Relaxed structures from a DFT study of Al(CH3)3 adsorbed on Al-terminated D023-ZrAl3(110)

They can include metastable forms and reference structures, such as a clean host or a free molecule. Learned potentials proposed many of the starting structures, and made any amorphous part.

A slab (Al67C3H9Zr18), relaxed in rev-vdW-DF2 with the first 48 atoms held:
97
Lattice="12.1265 0 0 -0.2084 12.1247 0 0 0 25" pbc="T T F"
Al 6.063 0 6
Al 0.993 1.01 6
Al 8.05 2.021 6
Al 2.979 3.031 6
Al 10.036 4.042 6
Al 4.966 5.052 6
Al -0.104 6.062 6
Al 6.952 7.073 6
Al 1.882 8.083 6
Al 8.938 9.094 6
Al 3.869 10.104 6
Al 10.925 11.114 6
Al 3.529 0.505 7.417
Zr 10.662 1.439 7.417
Zr 5.437 2.602 7.417
Al 0.444 3.537 7.417
Al 7.502 4.546 7.417
Zr 2.508 5.481 7.417
Zr 9.41 6.644 7.417
Al 4.416 7.579 7.417
Al 11.474 8.588 7.417
Zr 6.481 9.523 7.417
Zr 1.256 10.685 7.417
Al 8.389 11.62 7.417
Al 6.063 0 8.834
Al 0.993 1.01 8.834
Al 8.05 2.021 8.834
Al 2.979 3.031 8.834
Al 10.036 4.042 8.834
Al 4.966 5.052 8.834
Al -0.104 6.062 8.834
Al 6.952 7.073 8.834
Al 1.882 8.083 8.834
Al 8.938 9.094 8.834
Al 3.869 10.104 8.834
Al 10.925 11.114 8.834
Zr 3.451 0.581 10.25
Al 10.584 1.516 10.25
Al 5.515 2.525 10.25
Zr 0.522 3.46 10.25
Zr 7.423 4.623 10.25
Al 2.43 5.558 10.25
Al 9.488 6.567 10.25
Zr 4.495 7.502 10.25
Zr 11.396 8.665 10.25
Al 6.403 9.599 10.25
Al 1.334 10.608 10.25
Zr 8.467 11.543 10.25
Al 6.068 0 11.588
Al 8.055 2.022 11.573
Al 10.035 4.036 11.574
Al -0.104 6.058 11.588
Al 1.884 8.087 11.587
Al 3.865 10.102 11.587
Al 1.003 1.025 11.714
Al 2.987 3.037 11.684
Al 4.987 5.072 11.723
Al 6.933 7.051 11.723
Al 8.933 9.086 11.684
Al 10.911 11.104 11.714
Zr 5.465 2.592 13.043
Zr 2.502 5.506 13.039
Zr 9.421 6.615 13.043
Zr 6.456 9.528 13.039
Zr 10.667 1.434 13.086
Zr 1.253 10.689 13.058
Al 3.471 0.572 13.407
Al 0.539 3.455 13.389
Al 7.45 4.597 13.428
Al 4.474 7.522 13.406
Al 11.406 8.643 13.405
Al 8.473 11.527 13.391
Al 8.057 1.993 14.215
Al 10.063 4.035 14.216
Al -0.098 6.054 14.239
Al 1.875 8.098 14.241
Al 3.853 10.111 14.241
Al 5.863 12.119 14.238
Al 3.024 3.072 14.446
Al 8.899 9.049 14.446
Al 4.984 5.073 14.541
Al 6.932 7.054 14.541
Al 1.043 0.986 14.638
Al 10.953 11.062 14.636
Al 10.974 1.125 16.047
H 1.984 0.982 16.777
C 0.953 1.383 16.784
H 10.97 10.11 16.761
C 10.567 11.139 16.784
H 1.026 2.464 16.984
H 9.491 11.058 17.005
H 8.91 1.898 17.387
H 10.156 3.159 17.408
C 9.996 2.07 17.475
H 0.526 0.906 17.683
H 11.063 11.561 17.676
H 10.306 1.747 18.483

A slab (Al67C3H9Zr18), relaxed in rev-vdW-DF2 with the first 48 atoms held:
97
Lattice="12.1265 0 0 -0.2084 12.1247 0 0 0 25" pbc="T T F"
Al 6.063 0 6
Al 0.993 1.01 6
Al 8.05 2.021 6
Al 2.979 3.031 6
Al 10.036 4.042 6
Al 4.966 5.052 6
Al -0.104 6.062 6
Al 6.952 7.073 6
Al 1.882 8.083 6
Al 8.938 9.094 6
Al 3.869 10.104 6
Al 10.925 11.114 6
Al 3.529 0.505 7.417
Zr 10.662 1.439 7.417
Zr 5.437 2.602 7.417
Al 0.444 3.537 7.417
Al 7.502 4.546 7.417
Zr 2.508 5.481 7.417
Zr 9.41 6.644 7.417
Al 4.416 7.579 7.417
Al 11.474 8.588 7.417
Zr 6.481 9.523 7.417
Zr 1.256 10.685 7.417
Al 8.389 11.62 7.417
Al 6.063 0 8.834
Al 0.993 1.01 8.834
Al 8.05 2.021 8.834
Al 2.979 3.031 8.834
Al 10.036 4.042 8.834
Al 4.966 5.052 8.834
Al -0.104 6.062 8.834
Al 6.952 7.073 8.834
Al 1.882 8.083 8.834
Al 8.938 9.094 8.834
Al 3.869 10.104 8.834
Al 10.925 11.114 8.834
Zr 3.451 0.581 10.25
Al 10.584 1.516 10.25
Al 5.515 2.525 10.25
Zr 0.522 3.46 10.25
Zr 7.423 4.623 10.25
Al 2.43 5.558 10.25
Al 9.488 6.567 10.25
Zr 4.495 7.502 10.25
Zr 11.396 8.665 10.25
Al 6.403 9.599 10.25
Al 1.334 10.608 10.25
Zr 8.467 11.543 10.25
Al 8.055 2.025 11.557
Al 12.015 6.058 11.565
Al 1.877 8.091 11.58
Al 3.869 10.107 11.586
Al 5.851 12.122 11.58
Al 1.004 1.028 11.719
Al 2.959 3.01 11.72
Al 10.047 4.048 11.698
Al 4.967 5.044 11.672
Al 8.952 9.109 11.72
Al 10.914 11.112 11.71
Al 6.935 7.046 11.751
Zr 10.648 1.447 13.032
Zr 5.445 2.582 13.037
Zr 2.505 5.498 13.042
Zr 6.485 9.529 13.043
Zr 9.449 6.654 13.066
Zr 1.272 10.691 13.051
Al 11.431 8.693 13.341
Al 8.435 11.593 13.333
Al 3.46 0.57 13.422
Al 0.452 3.503 13.386
Al 7.464 4.618 13.404
Al 4.529 7.494 13.406
Al 8.037 2 14.19
Al -0.016 6.086 14.188
Al 1.916 8.105 14.233
Al 3.889 10.095 14.239
Al 5.851 12.111 14.23
Al 4.941 4.997 14.442
Al 0.982 1.053 14.537
Al 2.95 3.02 14.537
Al 8.899 9.21 14.518
Al 10.902 11.13 14.528
Al 10.02 3.995 14.591
Al 6.988 7.148 14.807
Al 9.967 6.928 15.704
C 10.128 3.848 16.602
H 10.108 2.774 16.847
C 6.671 6.873 16.778
H 11.063 4.259 17.016
H 5.601 7.008 17.007
H 9.283 4.319 17.132
H 6.968 5.873 17.135
H 7.221 7.626 17.367
C 10.406 7.21 17.601
H 10.613 8.274 17.79
H 11.286 6.626 17.907
H 9.56 6.909 18.238

A slab (Al67C3H9Zr18), relaxed in rev-vdW-DF2 with the first 48 atoms held:
97
Lattice="12.1265 0 0 -0.2084 12.1247 0 0 0 25" pbc="T T F"
Al 6.063 0 6
Al 0.993 1.01 6
Al 8.05 2.021 6
Al 2.979 3.031 6
Al 10.036 4.042 6
Al 4.966 5.052 6
Al -0.104 6.062 6
Al 6.952 7.073 6
Al 1.882 8.083 6
Al 8.938 9.094 6
Al 3.869 10.104 6
Al 10.925 11.114 6
Al 3.529 0.505 7.417
Zr 10.662 1.439 7.417
Zr 5.437 2.602 7.417
Al 0.444 3.537 7.417
Al 7.502 4.546 7.417
Zr 2.508 5.481 7.417
Zr 9.41 6.644 7.417
Al 4.416 7.579 7.417
Al 11.474 8.588 7.417
Zr 6.481 9.523 7.417
Zr 1.256 10.685 7.417
Al 8.389 11.62 7.417
Al 6.063 0 8.834
Al 0.993 1.01 8.834
Al 8.05 2.021 8.834
Al 2.979 3.031 8.834
Al 10.036 4.042 8.834
Al 4.966 5.052 8.834
Al -0.104 6.062 8.834
Al 6.952 7.073 8.834
Al 1.882 8.083 8.834
Al 8.938 9.094 8.834
Al 3.869 10.104 8.834
Al 10.925 11.114 8.834
Zr 3.451 0.581 10.25
Al 10.584 1.516 10.25
Al 5.515 2.525 10.25
Zr 0.522 3.46 10.25
Zr 7.423 4.623 10.25
Al 2.43 5.558 10.25
Al 9.488 6.567 10.25
Zr 4.495 7.502 10.25
Zr 11.396 8.665 10.25
Al 6.403 9.599 10.25
Al 1.334 10.608 10.25
Zr 8.467 11.543 10.25
Al 6.063 -0.001 11.619
Al 8.051 2.022 11.56
Al 10.039 4.045 11.582
Al 12.019 6.059 11.582
Al 1.881 8.081 11.56
Al 3.869 10.104 11.619
Al 1.014 1.02 11.723
Al 2.971 3.011 11.723
Al 4.979 5.065 11.718
Al 6.935 7.066 11.712
Al 8.945 9.111 11.712
Al 10.912 11.101 11.718
Zr 10.668 1.452 13.043
Zr 5.458 2.601 13.045
Zr 2.496 5.475 13.043
Zr 1.258 10.664 13.044
Zr 9.402 6.651 13.057
Zr 6.456 9.547 13.055
Al 3.534 0.5 13.415
Al 0.524 3.459 13.437
Al 7.431 4.627 13.412
Al 4.448 7.53 13.364
Al 11.392 8.657 13.411
Al 8.438 11.589 13.363
Al 8.081 2.071 14.186
Al 10.047 4.053 14.231
Al 12.011 6.051 14.23
Al 1.833 8.052 14.186
Al 6.127 0.058 14.394
Al 3.811 10.04 14.394
Al 1.034 0.995 14.543
Al 2.996 2.991 14.543
Al 4.965 5.069 14.54
Al 6.93 7.086 14.526
Al 8.925 9.116 14.526
Al 10.908 11.115 14.54
Al 5.95 10.043 15.962
H 5.752 0.987 16.52
H 2.873 10.401 16.515
C 6.316 0.04 16.589
C 3.829 9.855 16.587
H 7.371 0.293 16.779
H 3.596 8.796 16.781
H 6.674 8.076 17.49
C 6.831 9.168 17.505
H 7.922 9.334 17.492
H 4.271 10.259 17.514
H 5.716 11.715 17.518
H 6.45 9.544 18.47

A slab (Al67C3H9Zr18), relaxed in rev-vdW-DF2 with the first 48 atoms held:
97
Lattice="12.1265 0 0 -0.2084 12.1247 0 0 0 25" pbc="T T F"
Al 6.063 0 6
Al 0.993 1.01 6
Al 8.05 2.021 6
Al 2.979 3.031 6
Al 10.036 4.042 6
Al 4.966 5.052 6
Al -0.104 6.062 6
Al 6.952 7.073 6
Al 1.882 8.083 6
Al 8.938 9.094 6
Al 3.869 10.104 6
Al 10.925 11.114 6
Al 3.529 0.505 7.417
Zr 10.662 1.439 7.417
Zr 5.437 2.602 7.417
Al 0.444 3.537 7.417
Al 7.502 4.546 7.417
Zr 2.508 5.481 7.417
Zr 9.41 6.644 7.417
Al 4.416 7.579 7.417
Al 11.474 8.588 7.417
Zr 6.481 9.523 7.417
Zr 1.256 10.685 7.417
Al 8.389 11.62 7.417
Al 6.063 0 8.834
Al 0.993 1.01 8.834
Al 8.05 2.021 8.834
Al 2.979 3.031 8.834
Al 10.036 4.042 8.834
Al 4.966 5.052 8.834
Al -0.104 6.062 8.834
Al 6.952 7.073 8.834
Al 1.882 8.083 8.834
Al 8.938 9.094 8.834
Al 3.869 10.104 8.834
Al 10.925 11.114 8.834
Zr 3.451 0.581 10.25
Al 10.584 1.516 10.25
Al 5.515 2.525 10.25
Zr 0.522 3.46 10.25
Zr 7.423 4.623 10.25
Al 2.43 5.558 10.25
Al 9.488 6.567 10.25
Zr 4.495 7.502 10.25
Zr 11.396 8.665 10.25
Al 6.403 9.599 10.25
Al 1.334 10.608 10.25
Zr 8.467 11.543 10.25
Al 8.053 2.024 11.584
Al 10.036 4.045 11.588
Al 12.019 6.067 11.59
Al 1.885 8.084 11.587
Al 3.874 10.103 11.588
Al 5.864 12.119 11.588
Al 1.006 1.025 11.719
Al 2.967 3.017 11.721
Al 4.978 5.064 11.719
Al 6.947 7.068 11.706
Al 8.961 9.116 11.729
Al 10.907 11.102 11.734
Zr 10.656 1.46 13.041
Zr 5.449 2.583 13.046
Zr 2.49 5.491 13.045
Zr 1.272 10.679 13.036
Zr 9.406 6.657 13.062
Zr 6.497 9.518 13.067
Al 3.471 0.563 13.412
Al 0.506 3.48 13.418
Al 7.439 4.595 13.404
Al 4.464 7.518 13.4
Al 11.393 8.669 13.427
Al 8.467 11.547 13.429
Al 8.056 2.016 14.239
Al 10.034 4.055 14.236
Al 12.015 6.07 14.244
Al 1.875 8.089 14.241
Al 3.878 10.102 14.236
Al 5.857 12.116 14.242
Al 1.014 1.022 14.537
Al 2.973 3.022 14.536
Al 4.962 5.049 14.521
Al 6.907 7.028 14.485
Al 10.964 11.139 14.547
Al 8.937 9.075 14.764
H 9.037 7.674 16.8
Al 9.818 10.527 16.92
H 7.598 8.742 16.968
C 8.697 8.707 16.971
H 7.645 11.952 16.954
H -0.097 9.241 17.398
H 9.239 0.793 17.507
C 8.571 11.918 17.552
C 11.533 10.124 17.833
H 0.12 10.96 17.78
H 8.991 8.894 18.028
H 8.278 11.735 18.6
H 11.346 9.915 18.901

A slab (Al67C3H9Zr18), relaxed in rev-vdW-DF2 with the first 48 atoms held:
97
Lattice="12.1265 0 0 -0.2084 12.1247 0 0 0 25" pbc="T T F"
Al 6.063 0 6
Al 0.993 1.01 6
Al 8.05 2.021 6
Al 2.979 3.031 6
Al 10.036 4.042 6
Al 4.966 5.052 6
Al -0.104 6.062 6
Al 6.952 7.073 6
Al 1.882 8.083 6
Al 8.938 9.094 6
Al 3.869 10.104 6
Al 10.925 11.114 6
Al 3.529 0.505 7.417
Zr 10.662 1.439 7.417
Zr 5.437 2.602 7.417
Al 0.444 3.537 7.417
Al 7.502 4.546 7.417
Zr 2.508 5.481 7.417
Zr 9.41 6.644 7.417
Al 4.416 7.579 7.417
Al 11.474 8.588 7.417
Zr 6.481 9.523 7.417
Zr 1.256 10.685 7.417
Al 8.389 11.62 7.417
Al 6.063 0 8.834
Al 0.993 1.01 8.834
Al 8.05 2.021 8.834
Al 2.979 3.031 8.834
Al 10.036 4.042 8.834
Al 4.966 5.052 8.834
Al -0.104 6.062 8.834
Al 6.952 7.073 8.834
Al 1.882 8.083 8.834
Al 8.938 9.094 8.834
Al 3.869 10.104 8.834
Al 10.925 11.114 8.834
Zr 3.451 0.581 10.25
Al 10.584 1.516 10.25
Al 5.515 2.525 10.25
Zr 0.522 3.46 10.25
Zr 7.423 4.623 10.25
Al 2.43 5.558 10.25
Al 9.488 6.567 10.25
Zr 4.495 7.502 10.25
Zr 11.396 8.665 10.25
Al 6.403 9.599 10.25
Al 1.334 10.608 10.25
Zr 8.467 11.543 10.25
Al 6.062 0.006 11.588
Al 8.044 2.03 11.587
Al 10.04 4.045 11.583
Al -0.101 6.063 11.588
Al 1.887 8.08 11.59
Al 3.869 10.107 11.587
Al 1.005 1.023 11.719
Al 2.975 3.026 11.706
Al 4.988 5.074 11.729
Al 6.941 7.054 11.733
Al 8.953 9.107 11.719
Al 10.911 11.102 11.72
Zr 10.643 1.451 13.046
Zr 9.43 6.638 13.042
Zr 6.474 9.538 13.036
Zr 1.266 10.667 13.045
Zr 5.433 2.618 13.067
Zr 2.521 5.478 13.062
Al 3.468 0.551 13.4
Al 0.494 3.475 13.404
Al 7.427 4.622 13.434
Al 4.499 7.498 13.429
Al 11.416 8.649 13.418
Al 8.449 11.562 13.412
Al 6.061 0.009 14.236
Al 8.042 2.022 14.24
Al 10.032 4.047 14.238
Al -0.09 6.06 14.236
Al 1.89 8.077 14.243
Al 3.874 10.097 14.241
Al 0.99 1.007 14.521
Al 2.936 2.985 14.486
Al 6.976 7.115 14.547
Al 8.949 9.115 14.536
Al 10.916 11.108 14.536
Al 4.944 5.05 14.761
H 3.554 5.171 16.791
H 7.78 3.672 16.942
Al 6.432 5.897 16.902
H 4.607 3.726 16.987
C 4.583 4.825 16.971
H 8.81 5.035 17.435
H 5.231 8.152 17.427
C 7.795 4.613 17.517
C 6.101 7.615 17.839
H 6.963 8.298 17.787
H 4.77 5.14 18.021
H 7.632 4.352 18.577
H 5.902 7.417 18.907
